{"compound": "bulk GaAs (F-43m) in which N substitutes for 6.25% of the As (N_N = 1.4×10²¹ cm⁻³)", "system": "periodic array of neutral dopants, at the undoped r2SCAN lattice, no spin-orbit coupling", "method": "r²SCAN", "remark": "not checked against measurements", "electron–dopant coupling strength (RMS matrix element × cell volume, Δk = 1.11 Å⁻¹, 0.41 eV from the CB edge) [eV Å³]": 110}
{"compound": "amorphous 2:2:1 indium-gallium-zinc oxide", "system": "O atom (bonded to 3 In and 1 Zn; 3.17 Å from the defect) at interstitial H (charge -1; as a hydroxyl; nearest metals Zn at 2.5 Å, In at 2.7 Å, In at 2.8 Å, Ga at 2.9 Å and Zn at 2.9 Å)", "method": "HSE06 on r2SCAN geometries", "remark": "such values missed their lab check; a learned potential made the glass; it may ionize in a larger cell; metals trap two of the electrons, and in HSE06 such forms are almost never as stable as charge +1; includes a lasting rearrangement of the glass", "NQCC C_Q for ¹⁷O [MHz]": 2.73}
{"compound": "MoSi2", "space_group": "I4/mmm", "system": "freestanding 1.81 nm (110) film, 8 atomic layers, with 5.6 N atoms/nm² adsorbed in an ordered layer on the top face", "method": "RPBE on rescaled r2SCAN geometries", "density of states at the Fermi energy per conductor atom [states/(eV atom)]": 0.291}
{"compound": "interstitial In atom in borosilicate glass with a B:Si ratio of 4:15", "system": "charge +1, mean over cells", "method": "r²SCAN", "remark": "the glass is a bond-switching model", "QTAIM charge of In at the start of migration [e]": 0.93, "total spin moment at the initial state (IS) of the hop [Bohr magnetons]": 0, "shortest interatomic distance to In in the initial state of migration [angstrom]": 2.70, "network deformation energy of the glass in the initial configuration of the diffusion hop [eV]": 0.26}
{"compound": "2H-WS2", "system": "vacancy-chlorine pair (V_S–Cl_S), 2H polytype, at the measured lattice, charge +1, atom: Cl with 3 W at 2.43 Å, part of the defect", "method": "PBEsol ΔSCF on r2SCAN geometries", "remark": "such values missed their lab check, which had only other elements", "Cl 2p core-level shift with respect to Cl_S in the +1 charge state [eV]": 0.02}
{"compound": "gas-phase reaction Hf(N(CH3)2)3Cp + SiH(NH2)3 → HfH(N(CH3)2)2Cp + Si(NH2)3(N(CH3)2)", "system": "second reactant: a molecular model of a hydride on nitride; surface modeled: silicon nitride", "method": "ωB97X-D3(BJ)", "Hf-H distance (new bond, first product) [angstrom]": 1.88, "MBO of the newly formed Hf–H bond in product 1": 0.98, "charge on Hf in the first product from Hirshfeld population analysis [e]": 0.54, "r_Si–N (new bond in product 2) [angstrom]": 1.72, "Si-N Mayer BO (bond formed, product 2)": 1.11, "charge on the silicon centre in the second product by Hirshfeld partitioning [e]": 0.47}
{"compound": "bare a-Al2O3", "system": "C atom (in C2H6Al; bonded to 3 H and Al, and to Al of the surface) of reacted AlMe3 (split into C2H6Al (on Al and O) and CH3 (on Al)), coverage 0.90 per nm²", "method": "r2SCAN+rVV10", "remark": "one small patch, and a learned potential made the glass; other products may be lower", "shortest C-H bond distance [angstrom]": 1.09, "longest C-H bond distance [angstrom]": 1.10, "interatomic distance between bonded C and Al atoms [angstrom]": 2.06, "C–Al bond length to the surface [angstrom]": 2.19, "height relative to the topmost heavy atom of the surface before adsorption [angstrom]": 1.5}
{"compound": "O vacancy with added 2 H near the interface of Al2O3 on Si(001)", "system": "0.2 Å into the amorphous Al2O3 from interface 1, the upper (001) face of Si against Al2O3", "method": "HISS", "remark": "one site in one model; the passivant doesn't stay bonded at the defect; includes a wider rearrangement of the stack; its depth differs with its charge; not checked against measurements", "binding energy (positive if bound) relative to 2 free H atoms (Fermi level at the VBM of Si) [eV]": 5.74}
{"compound": "Hf0.5Zr0.5O2 in space group Pca2₁ (No. 29)", "system": "(001) film at 0% biaxial strain, one quasi-random Hf16Zr16O64 cell, lowest unconstrained path found for polarization reversal in 32 formula units", "method": "r²SCAN", "remark": "not checked against measurements", "transition-state energy for polarization switching, relative to the initial polar state [meV per formula unit]": 36.3}
{"compound": "Langmuir–Hinshelwood step ZnF(a) + H(a) → Zn(a) + HF(a) on the (111) face of Ir", "method": "RPBE//rev-vdW-DF2", "remark": "the saddle is only one stage's, and another may be higher; DFT didn't follow the whole path", "E_act vs. separately adsorbed reactants [eV]": 0.94}
{"compound": "hydroxylated wurtzite ZnO(0001), with 5.6 bridging OH per nm²", "system": "surface O atom (bonded to H and Zn, and to B of the adsorbate; 0.7 Å above the adsorbate-free surface's top heavy atom) beside reacted BCl3 (split into BCl (on O) and 2 × Cl (on Zn)), coverage 0.92 per nm²", "method": "PBEsol ΔSCF on r2SCAN+rVV10 geometries", "remark": "its lab check passed, but had no case like this; the slab has an unscreened polarization field; the slab's own field lowers the top's lines by roughly 0.2 eV against the substrate's; other products may be lower", "O 1s XPS binding energy referred to the vacuum level of the surface before adsorption and calibrated to a single measured peak [eV]": 536.87, "O 1s core-level shift with respect to the substrate line [eV]": 3.35}
{"compound": "amorphous 1:3:2 indium-gallium-zinc oxide", "system": "In atom (bonded to 5 O; 2.65 Å from the defect) at an O vacancy holding two H (charge +2; as one H on metal and a hydroxyl; the missing O was bonded to 2 In, 1 Ga and 1 Zn; nearest metals Ga at 1.7 Å, In at 2.2 Å, Zn at 2.6 Å, In at 2.7 Å and Ga at 3.7 Å)", "method": "r²SCAN", "remark": "such values missed their lab check, which had only other elements; a learned potential made the glass", "¹¹⁵In nuclear quadrupole coupling constant (C_Q) [MHz]": -425, "quadrupolar asymmetry parameter ηQ": 0.61}
{"compound": "a-Hf2Si2O5N2", "system": "reaction Si-O + HF → Si-F + H-O of one molecule with one Si-O bond, at one 1.64 Å bond picked for a low transition state and for a low product, with the attacked Si bonded to 3 O and 1 N, and the leaving O to 1 Si and 2 Hf at angles of 90° and 138° to the bond", "method": "r2SCAN+rVV10", "remark": "a learned potential made the glass; other bonds change too; rough, as the saddle's unstable mode wasn't resolved; the attacked bond doesn't fully break", "ΔE_ZPE at the TS (vs. free gas + empty glass) [eV]": 0.01}
{"compound": "ZnO (P63mc) at a doping level of 1.2×10²¹ cm⁻³ (2.78% substitution of Zn by Mo)", "system": "periodic array of neutral dopants, at the undoped r2SCAN lattice, site symmetry 3m, no spin-orbit coupling", "method": "TASK on r2SCAN geometries", "remark": "not checked against measurements; dopant states pin the Fermi level, so the carrier count is an estimate", "electron–dopant coupling strength (RMS matrix element × cell volume, Δk = 0.60 Å⁻¹, 1.05 eV from the CB edge) [eV Å³]": 33}
{"compound": "electron-impact ion-pair formation from gas-phase SiH2(NiPr2) giving SiH(NiPr2)⁺ and H⁻", "method": "PBE0-D3(BJ)//ωB97X-D3(BJ)", "remark": "not checked against measurements", "thermodynamic threshold (T = 0 K) [eV]": 9.15}
{"compound": "the reaction SiH2F* → SiHF* + H* on Si-terminated PtSi(011) (axes b < a < c)", "method": "r2SCAN+rVV10//rev-vdW-DF2", "remark": "not checked against measurements", "reaction energy relative to isolated adsorbed species, without coadsorbate interactions [eV]": -0.41}
{"compound": "trisilylamine adsorbed on α-cristobalite SiO2(101) with 4.9 single silanols per nm²", "system": "coverage 0.61 per nm², intact", "method": "r2SCAN+rVV10", "remark": "this method missed its lab check", "adsorption energy (negative if bound) [eV]": -0.50}
{"compound": "chlorinated monoclinic HfO2(-111), with 9.2 Cl per nm²", "system": "reaction Hf(Me2amd)* + Cl* + H(Me2amd)(g) → Hf(Me2amd)2* + HCl(g) (Me2amd = N,N'-dimethylacetamidinate) at a top Hf atom (originally bonded to 4 O and 3 Cl), 1.31 nm² cell", "method": "r2SCAN+rVV10", "remark": "not checked against measurements; includes the strain of a crowded layer; may include a rearrangement of the surface", "reaction energy of the ligand's uptake [eV]": 0.29}
{"compound": "CCHCHCCHCC* fragmentation step giving CHCHC* + CCHCC* on an Ru(10-15) slab", "method": "RPBE//rev-vdW-DF2", "remark": "not checked against measurements", "reaction energy relative to isolated adsorbed species, without coadsorbate interactions [eV]": 0.04}
{"compound": "β-Si3N4(10-10) termination carrying 4.5 NH2 + 4.5 NH per nm²", "system": "Si atom (in C3H9Si; bonded to 3 C, and to N of the surface) of the adsorbed product of the step N-H* + SiMe3(NMe2) → N-SiMe3* + HNMe2, coverage 0.76 per nm²", "method": "r2SCAN+rVV10", "remark": "the product may have lower forms", "shortest Si-C bond distance [angstrom]": 1.87, "longest Si-C bond distance [angstrom]": 1.88, "Si–N bond length to the surface [angstrom]": 1.74, "height relative to the topmost heavy atom of the surface before adsorption [angstrom]": 1.4}
{"compound": "Si32C16O48H32 supercell representing OSG (SiCOH) with one CH2 bridge per three oxygen bridges", "system": "reaction Si-O + H2 → Si-H + H-O of one molecule with one Si-O bond, at one 1.63 Å bond picked for a low transition state, with the attacked Si bonded to 3 O and 1 C, and the leaving O to 2 Si at an angle of 127° to the bond", "method": "PBE0-D3(BJ) on r2SCAN+rVV10 geometries", "remark": "the glass is a bond-switching model; the highest of 2 saddles", "calculated HOMO–LUMO gap of the transition-state cell at Γ [eV]": 6.77}
{"compound": "C2H6* → 2 CH3* on Al-terminated Al3Ta(110)", "method": "harmonic transition-state theory on rev-vdW-DF2", "remark": "this method missed its lab check on barriers", "log10 k_fwd (s⁻¹) at 200 °C": -14.6, "log10 k_fwd (s⁻¹) at 300 °C": -10.0, "log10 k_fwd (s⁻¹) at 400 °C": -6.8, "lg(k_rev/s⁻¹) at 300 °C, site-normalised, unit coverages": -9.8, "common logarithm of the reaction probability per molecule striking the surface from the gas at 300 °C": -22.2}
{"compound": "vacant O site at the 180° domain wall lying in the (110) plane of the polar o-phase (Pca2₁) of Hf0.5Zr0.5O2", "system": "with the tetragonal pattern reversed and the polar layers in register, cations ordered in planes that alternate along c, charge +2, defect at (0.25, 0.75, 0.25) of the non-polar parent's cell, 3-fold O site, one defect per 74 Å² of wall, wall moving with oxygen crossing the cation plane", "method": "r2SCAN on r2SCAN+rVV10 geometries", "remark": "not checked against measurements; depends on the cell's width", "activation energy for motion of an equal area of pristine domain wall [eV]": 0.262}
{"compound": "Σ3 [1-10] asymmetric tilt grain boundary joining (11-1) and (-1-15) grain faces in CsCl-type IrAl", "method": "r²SCAN", "remark": "not checked against measurements", "γGB [J m⁻²]": 0.844, "excess volume divided by interface area, δV [angstrom]": 0.33}